[TPSS] Cs2ZnH4 (I4/mmm): volume = 18.7 Å³ per atom
[rVV10] Tl3Ga3SeS2Te3 (P1), at 1 GPa: longest distance from S to its first shell of neighbours = 2.284 Å, change in volume = -7.557 %
[DFT-PBEsol] LiHfRhPb (F-43m) (remark: doubtful): electron effective mass = 2.28 electron masses
[r2SCAN+SOC] Ga2LuAlS6 (R3): hole mass (harmonic mean over directions) = 1.016 m_e
[r2SCAN+SOC] CdHg3F8 (Pm): volume = 12.7 Å³ per atom
[DFT (r2SCAN)] BaSrAu2 (P4/mmm): resistivity from phonons at 300 K (in the basal plane) = 21.94 μΩ cm, resistivity from phonons at 300 K (along c) = 22.76 μΩ cm, electron-phonon coupling constant λ = 0.425, electrons' mean free path at 300 K = 6.647 nm
[r2SCAN+D3(BJ)] Si4Se7S (P3m1): hole mass (harmonic mean over directions) = 0.400 m_e, highest zone-centre vibration of the computed cell = 487.7 cm⁻¹, energy of mixing from SiS2 and SiSe2 in the P-3m1 structure = 7.333 meV/atom
[DFT-PBEsol] NbGa (Cmcm): lowest optical phonon at the zone centre (negative if imaginary) = 95.01 cm⁻¹